Task: estimate the PBEsol on HSE06 geometries result for an N vacancy (charge -1; 5.5 Å into the amorphous Si3N4 from the interface at the Ga face (0001) of GaN; nearest its centre are Si at 1.3 Å, N at 2.5 Å and N at 2.5 Å) in a stack of Si3N4 on the polar planes of GaN (remark: atoms' shifts narrowly missed their lab check; one small model of the interface; includes a wider rearrangement of the stack; atoms move off their sites; a bond of the stack has broken).
Answer: change in initial-state Si 2p binding energy caused by the defect at one atom 3.3 Å from its centre -0.68 eV, change in initial-state N 1s binding energy caused by the defect at one atom 3.6 Å from its centre -0.68 eV, change in initial-state Si 2p binding energy caused by the defect at one atom 3.6 Å from its centre 0.06 eV, change in initial-state Si 2p binding energy caused by the defect at one atom 3.7 Å from its centre -0.64 eV and change in initial-state Si 2p binding energy caused by the defect at one atom 4.0 Å from its centre -1.27 eV

Q: What does rev-vdW-DF2 give for the reaction NHNH* → NHN* + H* on Ru(10-15) (remark: this method missed its lab check)?
A: The energy barrier for the surface reaction from the adsorbed initial state is 0.99 eV and the apparent activation barrier, referenced to the gas-phase reactant is -2.20 eV.

Task: estimate the r2SCAN meta-GGA result for an O atom (neighbours Ga at 1.84 Å (which has 4 O), Ga at 1.88 Å (3 O), In at 2.07 Å (5 O); 2.97 Å from the defect) at an O vacancy (charge 0; the missing O was bonded to 1 In, 1 Ga and 1 Zn; nearest metals Ga at 1.5 Å, Zn at 1.7 Å, In at 2.3 Å, Zn at 3.0 Å and Zn at 3.2 Å) in amorphous InGaZnO4 with a low mass density of 5.24 g cm⁻³ (remark: such values missed their lab check; a learned potential made the glass; the structure isn't a minimum in HSE06).
Answer: ¹⁷O quadrupole coupling C_Q (eQV_zz/h) 5.29 MHz and quadrupole asymmetry parameter η 0.34

Task: estimate the DFT (PBEsol) result for polar Pca2₁ HfO2 containing Ni on 3.12% of cation sites together with compensating O-site vacancies on 1.56% of O sites (zero stress, one Hf31NiO63 SQS supercell, best unconstrained minimum-energy path found for switching 32 f.u.) (remark: not checked against measurements).
Answer: energy barrier for polarization reversal 57.4 meV per formula unit

Q: What does PBEsol + defect scattering theory give for Cl_i in titanium trialuminide in I4/mmm, no. 139 (D0_22 structure) (remark: not checked against measurements; a host atom left its site as it relaxed)?
A: The orientationally averaged specific residual resistivity (dilute limit) is 17.3 μΩ cm per at.%.

Q: What does ωB97X-D3(BJ) give for the gas-phase ligand-exchange reaction IrCl(CO)3 + AlH(CH3)2 → IrH(CO)3 + Al(CH3)2Cl?
A: The S(products) − S(reactants) at 298 K and 1 bar is 6.9 J/(mol K) and the ΣZPE(products) − ΣZPE(reactants) is 2.7 kJ mol⁻¹.

Q: What does ωB97X-D3(BJ) give for gaseous GaBr⁻ (doublet, anion of: gallium monobromide)?
A: The ZPE correction is 0.012 eV and the harm. freq. is 189 cm⁻¹.

Q: What does rev-vdW-DF2 on r²SCAN+rVV10 geometries give for the reaction Si-Si + H2O → Si-OH + H-Si of one molecule with one Si-Si bond in amorphous SiOₓ with x = 1.75 (modelled as Si40O70) (at one 2.29 Å bond picked for a low transition state and as typical, with the attacked Si bonded to 3 O and 1 Si, and the leaving Si to 3 O and 1 Si at angles of 100°, 109° and 120° to the bond) (remark: the same calculation in r2SCAN+rVV10 missed its lab check on reaction energies; the glass is a bond-switching model)?
A: The overall reaction energy from the free gas molecule and guest-free glass to the product (negative if downhill) is 0.29 eV.